DFT results

Fe2CoPd (P2/m) | r2SCAN meta-GGA | density of states within about 0.2 eV of the Fermi level 0.778 states/eV per atom | mean Fermi velocity 3.373 10⁵ m/s | spin polarisation near the Fermi level -64.65 % | largest spin moment on one atom 3.035 μB